DFT results

RbCaH3 [Pm-3m], +2.4% biaxial strain in the (001) plane, other dimensions held by evGW@r2SCAN → computed band gap 7.3 eV
orthorhombic Sc₄Se [Cmce, No. 64] by DFT-r2SCAN → formation energy -0.6 eV per atom
KMnBiCl6 [P312] by PET-OMat-S (machine-learned potential) → shear modulus (Hill average) 6.02 GPa, Young's modulus (Hill average) 15.85 GPa, elastic constant C11 31.87 GPa, elastic constant C12 17.24 GPa, elastic constant C13 9.03 GPa, elastic constant C33 13.31 GPa
trigonal W₂Ru [P3̄m1, No. 164] by vdW-DF → density of states within about 0.2 eV of the Fermi level 1.080 states/eV per atom